DFT results

DFT (PBEsol) run on rhombohedral Ca4Mg3 (R-3), (10-10) surface plane, 8.6 Å thick film finished: E_vac − EF = 3.03 eV
DD-RSH-CAM run on ZnSiO3 (Ibam), Be substituting for Si, 1 in 8 (remark: doubtful) finished: calculated largest gap near EF = 3.083 eV
HSE03 run on Ta7Ir6 (R-3m), (10-11) surface, 4.5 Å film finished: D(E) averaged from about 0.2 eV below to about 0.2 eV above EF = 0.866 states/eV per atom
GFN1-xTB (tight binding) run on rhombohedral In6NP4As (R3) finished: volume per atom = 24.9 A^3/atom
hybrid DFT (HSE06) run on Ca2MgO3 (P-3m1), P substituting for O (next to 3 Ca and 3 Mg), 1 in 12 finished: substitution energy E_sub = 7.35 eV
DFT (r2SCAN) run on MgZrO3 (R-3), (10-11) surface, 8.8 Å film finished: E_vac − E_VBM = 6.58 eV
DFT (PBEsol) run on tetragonal calcium tungstate finished: VRH shear modulus G = 28.47 GPa, Young's modulus (Voigt–Reuss–Hill average) = 76.50 GPa, single-crystal elastic constant C11 = 142.1 GPa, single-crystal elastic constant C12 = 70.42 GPa, single-crystal elastic constant C13 = 45.97 GPa, single-crystal elastic constant C33 = 128.7 GPa; vs experiment: shear modulus = 37.41 GPa (tetragonal, 293 K, Hill average of single-crystal elastic constants), Young's modulus = 96 GPa, C11 = 146 GPa (tetragonal, single crystal, 298 K), C12 = 63.501 GPa (single crystal), C13 = 50.4 GPa (single crystal, 293 K), C33 = 128 GPa (single crystal, 293 K)
PET-OMAD-S (machine-learned potential) run on cubic CsRbV2N4 (F-43m) finished: volume per atom = 17.6 A^3/atom
DFT (r2SCAN) run on CaCl2 (Pbcn), Sc substituting for Ca, 1 in 8 finished: unit-cell edge length a = 6.242 Å, lattice parameter b = 7.616 Å, lattice parameter c = 6.892 Å, doped-site bond distance d_avg, averaged over the 6 nearest neighbours = 2.638 Å, per-atom volume change ΔV/V0 = -1.684 %
DFT (PBEsol) run on tetragonal CaCo2B2N (I4/mmm), (100) surface plane, 3.4 Å thick film finished: surface energy γ = 2.28 J/m2
WC run on Ag2AuGaF6 (C2/m), (010) surface, 17.1 Å film (remark: doubtful: it includes the strain energy of another functional's geometry) finished: surface energy γ = 0.30 J/m2
DFT (r2SCAN) run on monoclinic CaMg11Pd (C2/m) finished: D(E) averaged from about 0.4 eV below to about 0.4 eV above EF = 0.454 states/eV per atom
hybrid DFT (HSE06) run on CsI2Br (Pnma), (001) surface, 9.7 Å film finished: calculated min. direct gap = 3.103 eV
HSE12s run on monoclinic HfNb2Sn (P21/m), (010) surface plane, 5.4 Å thick film (remark: doubtful: it includes the strain energy of another functional's geometry) finished: surface energy γ = 2.15 J/m2
DFT (r2SCAN) run on tetragonal WRh3Al2 (P4/mmm), (110) surface plane, 12.1 Å thick film finished: surface energy γ = 2.41 J/m2
MACE-MPA-0+D3(BJ) (machine-learned potential) run on rhombohedral RbCrF6 (R-3) (remark: doubtful) finished: volume per atom = 18.2 A^3/atom
r2SCAN+rVV10 run on monoclinic Cd2Hg3Te5 (Cm), neutral cadmium-on-mercury antisite (site 2 of 2), 30-atom simulation cell, with respect to the elemental phases finished: defect formation energy = -0.72 eV
DFT (r2SCAN) run on Co5Pd2 (C2/m) finished: ΔEf = 0.03 eV/atom
DFT (r2SCAN) run on hexagonal Ti3TaC2 (P63/mmc), phosphorus on the carbon site, 1 out of 16 finished: substitution energy E_sub = 1.37 eV
MS0 run on MoRu3 (P63/mmc) finished: D(E) averaged from about 0.4 eV below to about 0.4 eV above EF = 0.938 states/eV per atom
DFT (r2SCAN) run on monoclinic FeCo2NiB4 (Pm), ruthenium on the iron site, 1 out of 4 finished: D(E) averaged from about 0.4 eV below to about 0.4 eV above EF = 0.353 states/eV per atom
DFT (PBEsol) run on tetragonal Cu2AlBS4 (I-4), (100) surface plane, 7.6 Å thick film finished: E_vac − E_VBM = 5.61 eV
r2SCAN+rVV10 run on triclinic KC2N5H4O6 (P1) (remark: doubtful) finished: electron band mass = 3.67 m0
HISS run on MgZn5O6 (C2/m), (100) surface, 19.1 Å film finished: calculated energy band gap = 3.63 eV